Calculated properties

compound  case  theory  remark  result
Ir(Me-amd)(CO) + CH₃OH → IrH(Me-amd)(CH₃O)(CO) (oxidative addition, gas phase)  Me-amd: N,N'-dimethylacetamidinate  PW6B95-D3(BJ)//ωB97X-D3(BJ)  the same calculation in ωB97M-V missed its lab check on activation energies  298 K activation enthalpy for the singlet channel measured from the separated-reactant asymptote -40.3 kJ/mol
the gas-phase protolysis ZrCl4 + PH3 → Zr(PH2)Cl3 + HCl  -  PBE0-D3(BJ)//ωB97X-D3(BJ)  the same calculation in ωB97M-V missed its lab check on activation energies; the saddle lies below the separated products  298 K activation enthalpy for the singlet channel measured from the separated-reactant asymptote 126.1 kJ/mol
homogeneous gas-phase protolytic reaction between WF₃I₃ and HI producing WF₂I₄ and HF  -  CCSD(T)//ωB97X-D3(BJ)  the same calculation in ωB97M-V missed its lab check on activation energies; its basis overbinds saddles with such heavy atoms, so the barrier is probably too low  298 K activation enthalpy for the singlet channel measured from the separated-reactant asymptote 72.2 kJ/mol
abstraction reaction ScCl₃ + GeH₃ → ScCl₂ + GeH₃Cl in the gas phase  -  PBE0-D3(BJ)//ωB97X-D3(BJ)  the same calculation in ωB97M-V missed its lab check on activation energies; the saddle lies below the separated products  activation enthalpy ΔH‡ at 298 K for the doublet pathway from isolated reactants 0.5 kJ/mol
oxidative addition reaction RhH(CO)₃ + SiHCl₃ → RhH₂(SiCl₃)(CO)₃ in the gas phase  -  CCSD(T)//ωB97X-D3(BJ)  the same calculation in ωB97M-V missed its lab check on activation energies; its basis overbinds saddles with such heavy atoms, so the barrier is probably too low  298 K activation enthalpy for the singlet channel measured from the separated-reactant asymptote -15.4 kJ/mol
gas-phase reaction MoO2Br2 + Si(OH)3(Si(OH)3) → MoO2(Si(OH)3)Br + SiBr(OH)3  second reactant: a molecular model of an oxygen vacancy, which is an Si-Si bond; surface modeled: silica  PW6B95-D3(BJ)//ωB97X-D3(BJ) (ωB97X-V for some structures)  not checked against measurements; another of the model's groups binds in the highest saddle, which may lie too low; a far lower saddle may exist  298 K activation enthalpy for the singlet channel measured from the separated-reactant asymptote 68.6 kJ/mol
the gas-phase protolysis SiH2Cl2 + HBr → SiH2BrCl + HCl  -  r2SCAN-D4//ωB97X-D3(BJ)  the same calculation in ωB97M-V missed its lab check on activation energies  298 K activation enthalpy for the singlet channel measured from the separated-reactant asymptote 128.6 kJ/mol
homogeneous gas-phase protolytic reaction between SiH(CH₃)₃ and CH₃SH producing SiH(CH₃)₂(SCH₃) and CH₄  -  PW6B95-D3(BJ)//ωB97X-D3(BJ)  the same calculation in ωB97M-V missed its lab check on activation energies  298 K activation enthalpy for the singlet channel measured from the separated-reactant asymptote 208.0 kJ/mol
the gas-phase ligand exchange SiH2I2 + BBr3 → SiHBrI2 + BHBr2  -  PBE0-D3(BJ)//ωB97X-D3(BJ)  not checked against measurements  298 K activation enthalpy for the singlet channel measured from the separated-reactant asymptote 58.4 kJ/mol
gas-phase protolysis Co(Me-amd)2 + N2H4 → Co(Me-amd)(NH2NH) + HMe-amd  HMe-amd: N,N'-dimethylacetamidine, Me-amd: N,N'-dimethylacetamidinate  ωB97M-V//ωB97X-D3(BJ)  this method missed its lab check on activation energies; the saddle lies below the separated products  enthalpy change from separated reactants to the quartet-path TS at 298 K -27.3 kJ/mol
gas-phase protolysis MoHCp(CO)3 + HI → MoHI(CO)3 + CpH  -  PBE0-D3(BJ)//ωB97X-D3(BJ)  the same calculation in ωB97M-V missed its lab check on activation energies  298 K activation enthalpy for the singlet channel measured from the separated-reactant asymptote 124.1 kJ/mol
Co(tmeda)Cl₂ + NH₂ → Co(CH₃N(CH₂)CH₂CH₂N(CH₃)CH₃)Cl₂ + NH₃ in the gas phase  tmeda: tetramethylethylenediamine  ωB97M-V//ωB97X-D3(BJ)  this method missed its lab check on activation energies  298 K activation enthalpy for the triplet channel measured from the separated-reactant asymptote 59.6 kJ/mol
vapor-phase conversion of HfH₃(CH₃O) and SiH₄ into HfH₄ and SiH₃OCH₃ by exchange of ligands  -  PW6B95-D3(BJ)//ωB97X-D3(BJ)  not checked against measurements; the saddle lies below the separated products  298 K activation enthalpy for the singlet channel measured from the separated-reactant asymptote 66.5 kJ/mol
homogeneous gas-phase protolytic reaction between WO₂Cl₂ and CH₃SH producing WO₂(CH₃S)Cl and HCl  -  r2SCAN-D4//ωB97X-D3(BJ)  the same calculation in ωB97M-V missed its lab check on activation energies  298 K activation enthalpy for the singlet channel measured from the separated-reactant asymptote 38.0 kJ/mol
gas-phase reaction CoCp2 + Si(NH2)4 → Co(NH2)Cp + Si(NH2)3(cyclo[CHCHCHCHCH])  second reactant: a molecular model of an amino group; surface modeled: silicon nitride  PW6B95-D3(BJ)//ωB97X-D3(BJ)  not checked against measurements; the saddle lies below the separated products; another of the model's groups binds in the highest saddle, which may lie too low  enthalpy change from separated reactants to the quartet-path TS at 298 K 120.6 kJ/mol
gas-phase oxidative addition WCp2 + HF → WHCp2F  -  PW6B95-D3(BJ)//ωB97X-D3(BJ)  the same calculation in ωB97M-V missed its lab check on activation energies; strong spin-orbit coupling is left out  298 K activation enthalpy for the triplet channel measured from the separated-reactant asymptote 57.0 kJ/mol
gas-phase protolysis Ti(CH3)2Cp2 + CH3OH → Ti(CH3O)(CH3)Cp2 + CH4  -  PBE0-D3(BJ)//ωB97X-D3(BJ)  the same calculation in ωB97M-V missed its lab check on activation energies  298 K activation enthalpy for the singlet channel measured from the separated-reactant asymptote 61.1 kJ/mol
homogeneous gas-phase protolytic reaction between Sn(CH₃)₄ and HI producing Sn(CH₃)₃I and CH₄  -  PBE0-D3(BJ)//ωB97X-D3(BJ)  the same calculation in ωB97M-V missed its lab check on activation energies  298 K activation enthalpy for the singlet channel measured from the separated-reactant asymptote 60.8 kJ/mol
gas-phase silylation Sc(acac)3 + SiH4 → Sc(SiH3)(acac)2 + Hacac  Hacac: acetylacetone (enol), acac: acetylacetonate  PW6B95-D3(BJ)//ωB97X-D3(BJ)  not checked against measurements; the saddle lies below the separated products  298 K activation enthalpy for the singlet channel measured from the separated-reactant asymptote 199.5 kJ/mol
homogeneous gas-phase protolytic reaction between SiClF₂CH₃ and HF producing SiClF₃ and CH₄  -  ωB97M-V//ωB97X-D3(BJ)  this method missed its lab check on activation energies  298 K activation enthalpy for the singlet channel measured from the separated-reactant asymptote 145.8 kJ/mol
homogeneous gas-phase protolytic reaction between WF₆ and PH₃ producing W(PH₂)F₅ and HF  -  PBE0-D3(BJ)//ωB97X-D3(BJ)  the same calculation in ωB97M-V missed its lab check on activation energies  298 K activation enthalpy for the singlet channel measured from the separated-reactant asymptote 153.3 kJ/mol
the gas-phase protolysis Ga(CH3)(OH)2 + H2O → Ga(OH)3 + CH4  -  ωB97M-V//ωB97X-D3(BJ)  this method missed its lab check on activation energies  298 K activation enthalpy for the singlet channel measured from the separated-reactant asymptote 70.6 kJ/mol
gas-phase abstraction Si(CH3)3(N(CH3)2) + Cl → Si(CH2)(CH3)2(N(CH3)2) + HCl  -  r2SCAN-D4//ωB97X-D3(BJ)  the same calculation in ωB97M-V missed its lab check on activation energies; the saddle lies below the separated products  activation enthalpy ΔH‡ at 298 K for the doublet pathway from isolated reactants -64.1 kJ/mol
the gas-phase protolysis NiCp(NO) + HCl → NiCl(NO) + CpH  -  PW6B95-D3(BJ)//ωB97X-D3(BJ)  the same calculation in ωB97M-V missed its lab check on activation energies; spin-contaminated; part of the path wasn't followed, so the barrier may be higher; a lower saddle may exist  298 K activation enthalpy for the singlet channel measured from the separated-reactant asymptote 74.8 kJ/mol
gas-phase protolysis ScCp2Cl + HI → ScCpClI + CpH  -  r2SCAN-D4//ωB97X-D3(BJ)  the same calculation in ωB97M-V missed its lab check on activation energies; the saddle lies below the separated products  298 K activation enthalpy for the singlet channel measured from the separated-reactant asymptote -12.4 kJ/mol
gas-phase protolysis SiH3N(CH3)2 + (CH3)2NNH2 → SiH2(N(CH3)2)(NHN(CH3)2) + H2  -  ωB97M-V//ωB97X-D3(BJ)  this method missed its lab check on activation energies  298 K activation enthalpy for the singlet channel measured from the separated-reactant asymptote 139.9 kJ/mol
the gas-phase protolysis Al(CH3CH(CH3)O)(CH3)2 + N2H4 → Al(CH3CH(CH3)O)(NH2NH)(CH3) + CH4  -  CCSD(T)//ωB97X-D3(BJ)  the same calculation in ωB97M-V missed its lab check on activation energies  298 K activation enthalpy for the singlet channel measured from the separated-reactant asymptote 24.3 kJ/mol
homogeneous gas-phase protolytic reaction between BBr₃ and CH₃CH₂OH producing BBr₂OCH₂CH₃ and HBr  -  ωB97M-V//ωB97X-D3(BJ)  this method missed its lab check on activation energies  298 K activation enthalpy for the singlet channel measured from the separated-reactant asymptote 1.2 kJ/mol
the gas-phase protolysis TaH3Cp2 + HCl → TaH3CpCl + CpH  -  ωB97M-V//ωB97X-D3(BJ)  this method missed its lab check on activation energies  298 K activation enthalpy for the singlet channel measured from the separated-reactant asymptote 164.6 kJ/mol
the gas-phase abstraction SiH(CH3)3 + CH3 → SiH(CH2)(CH3)2 + CH4  -  r2SCAN-D4//ωB97X-D3(BJ)  the same calculation in ωB97M-V missed its lab check on activation energies  activation enthalpy ΔH‡ at 298 K for the doublet pathway from isolated reactants 36.9 kJ/mol
gas-phase oxidative addition Ru(PhEt) + HF → RuH(PhEt)F  PhEt: ethylbenzene  ωB97M-V//ωB97X-D3(BJ) (ωB97X-V for some structures)  this method missed its lab check on activation energies  298 K activation enthalpy for the triplet channel measured from the separated-reactant asymptote 31.6 kJ/mol
abstraction reaction GeCl₄ + GeH₃ → GeCl₃ + GeH₃Cl in the gas phase  -  PW6B95-D3(BJ)//ωB97X-D3(BJ)  the same calculation in ωB97M-V missed its lab check on activation energies  activation enthalpy ΔH‡ at 298 K for the doublet pathway from isolated reactants 12.5 kJ/mol